Simulation summary

Task: estimate the r2SCAN+rVV10 result for the reaction Zr(NMe2)4 → C8H23N4Zr* + H* (by C-H scission; Zr(NMe2)4 = tetrakis(dimethylamido)zirconium) at a full inhibitor layer of acetic acid (bound by AcOH → C2H3O2* + ½ H2; 7.4 per nm²) on bare W(110) (1.48 nm² cell) (remark: the inhibitors move aside, over an unknown barrier).
Answer: reacting C-H distance at the transition state 1.62 Å, reacting H-W distance at the transition state 1.92 Å and reacting C-W distance at the transition state 3.15 Å

Task: estimate the hybrid DFT (HSE06) result for an N atom (bonded to 3 Si at 1.73 to 1.77 Å; 3.2 Å from the defect's centre; 5.2 Å into the amorphous Si3N4 from the interface) at a Si dangling bond (backed by three N) (charge -1; 5.4 Å into the amorphous Si3N4 from the interface) in a stack of SiO2-covered Si3N4 (model 2) (remark: one small model of the interface; the defect has rebonded away from its first site).
Answer: intrinsic-atomic-orbital (IAO) charge of N (ground state) -1.11 e

Q: What does rev-vdW-DF2 give for the reaction 3 Ir(C2H4)2Cp(g) + 1/2 Si2Cl6(g) + 3 H2(g) → Ir3Si(s) + 3 CpH(g) + 6 C2H4(g) + 3 HCl(g) (remark: this method missed its lab check, putting depositions too far uphill)?
A: The electronic reaction energy is 0.49 eV, the reaction free energy with each gas at 1 bar (200 °C) is -4.02 eV, the reaction free energy with each gas at 1 bar (300 °C) is -4.93 eV and the reaction free energy with each gas at 1 bar (400 °C) is -5.81 eV.

Task: estimate the ωB97X-D3(BJ) result for the product complex of the gas-phase ligand exchange Ru(C2H5)Cp(CO)2 + AlH(CH3)2 → RuHCp(CO)2 + Al(C2H5)(CH3)2 (total electron spin 0).
Answer: entropy at 298 K and 1 bar relative to the separated reactants -181.2 J/(mol K), Ru-Al distance (additional bond between the two reactants) 3.02 Å, Ru-Al Mayer bond order (additional bond between the two reactants) 0.16 and total Hirshfeld charge on the first reactant's atoms 0.15 e

Task: estimate the optB88-vdW//r2SCAN+rVV10 result for the reaction O-H* + Hf(MeCp)2Me(OMe) → O-Hf(MeCp)2(OMe)* + CH4 (Hf(MeCp)2Me(OMe) = methoxo(methyl)bis(methylcyclopentadienyl)hafnium) on amorphous MoO3, OH coverage 4.1 nm⁻² (native MoOx model) (surface cell area 1.46 nm²) (remark: r2SCAN+rVV10 missed its lab check on barriers; from a constrained structure, not a true saddle; one patch of a glass that a learned potential made).
Answer: transition-state energy (relative to the separated reactants) -0.57 eV

Task: estimate the rev-vdW-DF2 result for Mo(N(CH3)2)2(NH) adsorbed on Mo/N-terminated β-Mo2N(001).
Answer: net Bader charge on the adsorbate -0.77 e, work function change on adsorption (one adsorbate per 1.08 nm²) -1.04 eV and highest harmonic wavenumber of the adsorbate 3341 cm-1

Q: What does scalar-relativistic Hartree-Fock give for an isolated pair of neutral Br and Cd atoms (lowest electronic state found, relative to the separate atoms) (remark: not checked against measurements)?
A: The interaction energy (0.7 Å apart) is 832.2 eV, the interaction energy (0.8 Å apart) is 513.1 eV, the interaction energy (0.9 Å apart) is 314.3 eV, the interaction energy (1 Å apart) is 194.3 eV, the interaction energy (1.1 Å apart) is 122.9 eV and the interaction energy (1.2 Å apart) is 79.60 eV.

Q: What does RPBE-D3//r2SCAN+rVV10 give for TMA/GaN(10-10) (clean surface) (coverage 1.01 per nm², reacted: split into AlCH3 (on Ga and N) and 2 × CH3 (on Ga), 2 Al-C bonds opened) (remark: not checked against measurements; counts from the monomer, though the vapour can be largely dimers; other products may be lower)?
A: The reactive adsorption energy from the gas (negative if exothermic) is -3.07 eV.

Q: What does r2SCAN-D4//rev-vdW-DF2 give for solid Ni(C12H28NP2Se)2 (C12H28NP2Se has SMILES CC(C)P(N=P([Se-])(C(C)C)C(C)C)C(C)C) (molecular crystal, space group P21/c, Z = 2 in the primitive cell) (remark: the same calculation in rev-vdW-DF2 missed its lab check on differences between like compounds)?
A: The static sublimation energy (no vibrations) is 173.5 kJ/mol, the sublimation enthalpy at 298 K is 170.8 kJ/mol and the D4 dispersion part of the static sublimation energy is 125.7 kJ/mol.

Q: What does r2SCAN+rVV10 give for interstitial H in α-SnO [P4/nmm]?
A: The Bader charge of the H atom (defect charge +1) is -0.35 e.

Q: What does r2SCAN + spin-orbit coupling + Boltzmann transport with a constant mean free path give for Rh3Ga5 [No. 2] (structure optimized with r2SCAN, axes chosen so that c > b > a) (remark: the same calculation in r2SCAN missed its lab check)?
A: The apparent carrier density from the size of the mean Hall coefficient at 295 K is 5.53 ×10²² cm⁻³ and the Hall mobility at 295 K per nm of mean free path is 0.237 cm²/(V s).

Q: What does hybrid DFT (HSE06) give for an O vacancy near the interface of amorphous HfO2 on amorphous InGaZn4O7 (0.9 Å into the amorphous InGaZn4O7 from interface 2, total charge +1, reaction: H in the O vacancy → the vacancy + H on a nearby anion) (remark: one path at one site in one model; not checked against measurements)?
A: The forward barrier is 1.16 eV, the reverse barrier is 1.33 eV and the reaction energy (final less initial state) is -0.17 eV.

Task: estimate the r2SCAN+rVV10 result for a surface Hf atom (bonded to 6 O, and to F of the adsorbate; 3.1 Å below the adsorbate-free surface's top heavy atom) beside intact adsorbed SiF4 on amorphous HfO2 surface with OH at an areal density of 6.7 nm⁻² (adsorbate coverage of 0.84 per nm²) (remark: one small patch, and a learned potential made the glass).
Answer: shortest bond length Hf-O 2.04 Å, longest bond length Hf-O 2.23 Å and bond length Hf-F (to the adsorbate) 2.17 Å

Q: What does DD-r2SCAN give for the point defect Cu_Ga in beta-gallium(III) oxide (ground-state configuration in each charge state) (remark: not checked against measurements)?
A: The relaxation volume (charge -1, Fermi level at the valence band top) is 3.0 Å³ and the relaxation volume (charge -1, Fermi level at the conduction band bottom) is -4.2 Å³.

Q: What does harmonic transition-state theory on rev-vdW-DF2 give for *H2O + *Cl → *HCl + *OH on Mo(111) (remark: this method missed its lab check on barriers; freeing the products takes more than this barrier; a lower minimum lies just before the saddle; only an estimate, as no saddle converged; a reactant or product has no intact minimum)?
A: The log10 of the forward rate constant in s⁻¹ (200 °C, per site at unit coverages) is -0.9, the log10 of the forward rate constant in s⁻¹ (300 °C, per site at unit coverages) is 1.7 and the log10 of the forward rate constant in s⁻¹ (400 °C, per site at unit coverages) is 3.5.

Task: estimate the optB88-vdW//rev-vdW-DF2 result for the surface reaction PH2* → PH* + H* on the Si-terminated PtSi(011) surface (axes b < a < c) (remark: not checked against measurements).
Answer: reaction energy (each species adsorbed separately) -0.18 eV

Q: What does HISS give for interstitial O in amorphous InGaZnO4 of low density (4.75 g/cm³) (at a site where it rests at charge 0 as a peroxide ion, with O bonded to Zn at 1.95 Å, In at 2.15 Å, and O bonded to Zn at 2.12 Å, In at 2.29 Å, In at 2.31 Å) (remark: a learned potential made the glass; not checked against measurements, and a related check on crystals missed; a single hole may be bound too weakly; one site in one model)?
A: The effective correlation energy U is -0.12 eV.

Task: estimate the HSE06 (relaxed in HSE06) result for O_i in a-In-Ga-O (In:Ga = 1:1) (at a site where it rests at charge 0 as a peroxide ion, with O bonded to Ga at 1.93 Å, and O bonded to Ga at 1.87 Å, Ga at 1.91 Å) (remark: a learned potential made the glass; not checked against measurements, and a related check on crystals missed; one site in one model).
Answer: transition level below conduction band (0/-1) 0.84 eV, transition level below conduction band (-1/-2) 1.20 eV, transition level above valence band (0/-2) 1.64 eV, transition level above valence band (0/-1) 1.82 eV and transition level above valence band (-1/-2) 1.46 eV

Task: estimate the PBEsol (partly with r2SCAN force constants) + T-matrix and Boltzmann transport result for As on P's site in zinc-blende AlP [F-43m] (neutral, 1e20 defects/cm³) (remark: the same calculation in r2SCAN missed its lab check).
Answer: lattice thermal conductivity at 300 K (with only the defect's mass change) 54.6 W/(m K) and lattice thermal conductivity at 300 K (with only the defect's force-constant change) 81.0 W/(m K)

Q: What does PW6B95-D3(BJ)//ωB97X-D3(BJ) (ωB97X-V for some structures) give for the gas-phase oxidative addition MoCp(CO)(NO) + H2 → MoH2Cp(CO)(NO) (remark: the same calculation in ωB97M-V missed its lab check on transition metals' reaction enthalpies; a species has a lower, rearranged form; a species is a high-lying quintet, not what would really form)?
A: The reaction enthalpy at 298 K is 201.2 kJ/mol.

Q: What does r2SCAN+rVV10 give for the reaction Br* + H* → HBr(g) (recombinative desorption) at neighbouring atoms of two dimers in one row (Ge-Br and Ge-H) on otherwise clean Ge(001)-2×1 (2.56 nm² cell) (remark: this method missed its lab check on barriers; no saddle was found)?
A: The activation barrier is 1.97 eV.

Q: What does HSE06 (relaxed in HSE06) give for H_i in a-In-Ga-O (In:Ga = 1:2) (simulation cell of 180 atoms, sample ID 5, Fermi level at the conduction band bottom, energies vs. ½H2) (remark: a learned potential made the glass; not checked against measurements)?
A: The formation energy at the most stable site (charge +1) is -0.72 eV and the formation energy at the most stable site (charge -1, counting only the hydride at -1) is 0.54 eV.

Q: What does rev-vdW-DF2 give for the reaction NH3* → NH2* + H* on Ru(0001) precovered with 9.8 CH per nm² (1.02 nm² cell) (remark: not checked against measurements)?
A: The reaction energy (each species adsorbed separately) is -0.10 eV.

Q: What does CCSD(T)//ωB97X-D3(BJ) give for gaseous FeF2(CO) (name: carbonyldifluoroiron) (remark: not checked against measurements)?
A: The vertical ionization energy is 9.95 eV, the adiabatic ionization energy is 9.69 eV, the vertical electron affinity is 0.58 eV, the adiabatic electron affinity is 1.64 eV and the anion vertical detachment energy is 2.55 eV.

Q: What does r2SCAN+rVV10 give for a surface Ni atom (bonded to 6 Al and 4 Ni, and to C of the adsorbate; level with the adsorbate-free surface's top heavy atom) beside reacted Ni(CO)4 (split into C3NiO3 (on Al and Ni) and CO (on Ni)) on bare NiAl(110) (coverage 1.08 per nm²) (remark: other products may be lower)?
A: The shortest bond length Ni-Al is 2.45 Å, the longest bond length Ni-Al is 2.56 Å, the shortest bond length Ni-Ni is 2.86 Å, the longest bond length Ni-Ni is 2.94 Å and the bond length Ni-C (to the adsorbate) is 1.75 Å.

Task: estimate the transition-state theory on r2SCAN+rVV10 result for the reaction Si-H + H2O → Si-OH + H2 of one molecule with one Si-H bond in hydrogenated amorphous silicon carbonitride (SiCN:H) with 21% H (modelled as Si46N32C26H28) (at one 1.49 Å bond picked as typical, with the attacked Si bonded to 1 H, 1 N and 2 C, and the leaving H to 1 Si) (remark: not checked against measurements; the glass is a bond-switching model; other bonds change too; no tunnelling or back reaction).
Answer: log10 of the prefactor in s⁻¹ (including the zero-point term, 25 °C) 14.9, log10 of the prefactor in s⁻¹ (including the zero-point term, 400 °C) 13.8 and log10 of the prefactor in s⁻¹ (including the zero-point term, 900 °C) 13.5

Task: estimate the ωB97M-V//ωB97X-D3(BJ) result for gaseous CFClBr2 (name: dibromochlorofluoromethane).
Answer: change in the cation's energy on relaxing from the neutral's geometry (the cation is rearranged) -0.44 eV and change in the anion's energy on relaxing from the neutral's geometry -1.18 eV

Q: What does r2SCAN ΔSCF on r2SCAN+rVV10 geometries give for a surface N atom (bonded to 2 Si, and to Al of the adsorbate; 1.4 Å below the adsorbate-free surface's top heavy atom) beside the adsorbed product of the step N-H* + AlMe2(OiPr) → N-AlMe(OiPr)* + CH4 on NH2- and NH-covered beta-phase Si3N4(0001) (6.0 and 6.0 per nm², respectively) (adsorbate coverage of 0.67 per nm²) (remark: its lab check passed, but had no case like this; the product may have lower forms)?
A: The core-level N 1s binding energy (from the vacuum level of the adsorbate-free surface, calibrated to one measured line) is 399.92 eV, the core-level N 1s binding-energy shift (relative to the substrate's own line) is -0.50 eV, the initial-state part of the N 1s shift (relative to the substrate's own line) is -0.55 eV and the final-state (screening) part of the N 1s shift (relative to the substrate's own line) is 0.05 eV.

Q: What does PBEsol on rescaled r2SCAN geometries give for a freestanding 1.24-nm-thick (111)-oriented thin film of copper [No. 225] (6 atomic planes, ordered array of 9 O adatoms per nm² on the upper surface) (remark: functionals differ widely on its moments)?
A: The density of states at the Fermi level (per atom of the conductor) is 0.361 states/(eV atom).

Q: What does PBE0-D3(BJ)/SMD//B3LYP-D4 give for the aqueous cleavage of the In-N bond of In(OH)2(H2O)-NH2 (a cluster model of InN) by HCl (3 further explicit waters, etchant at 1 mol/L, its parts already together, a path on which the metal first binds the new group) (remark: this method missed its lab check; the metal has fewer neighbors than in many solids, so may react far more easily than its film; the metal may hold too few waters; ωB97M-V's barriers on metals are below measured ones)?
A: The Gibbs energy barrier at 25 °C (largest rise from the reactants or any minimum reached first) is 43.9 kJ/mol and the log10 of the Eyring rate per bond in s⁻¹ (25 °C, 1 mol/L of preassociated etchant) is 5.1.

Task: estimate the DFT (r2SCAN) result for the substitutional Mn-Mn pair on Al sites in aluminum [No. 225] (108-site supercell, 3.96 Å apart, on lattice sites 3.99 Å apart, sharing 4 host neighbours, parallel moments).
Answer: magnetic moment of Mn 3.29 μB

Task: estimate the transition-state theory on rev-vdW-DF2//r2SCAN+rVV10 result for the reaction Ru(chd)(CO)3 → Ru(chd)(CO)2* + CO* (Ru(chd)(CO)3 = tricarbonyl(1,3-cyclohexadiene)ruthenium) at a full inhibitor layer of butylphosphonic acid (bound by BuPO3H2 → PC4H10O3* + ½ H2; 5.6 per nm²) on clean TiN(100) (1.78 nm² supercell, gas pressure 10 Pa) (remark: not checked against measurements; a surface atom is drawn up, over an unknown barrier; from a constrained structure, not a true saddle; its electronic state is in doubt; with estimated vibrations).
Answer: log10 of the rate constant of the reaction from the adsorbed state in s⁻¹ (250 °C) -75.8